{"formula": "monoclinic indium gallium aluminum nitride In₂GaAlN₄", "sg": "Cm, monoclinic", "case": "uniaxial ε_[100] = +2.25%, ε_⊥ = 0", "xc": "GFN1-xTB (tight binding)", "strain energy per atom [meV atom⁻¹]": 3.255, "longitudinal stress in uniaxial tension (+) or compression (−) [GPa]": 3.162}